DFT results

According to r2SCAN+D3(BJ)-ATM, the (11-20) surface of BaVRuO6 in P312 (5.1 Å film) (remark: not the ground state) has a calculated band-gap energy of 1.24 eV.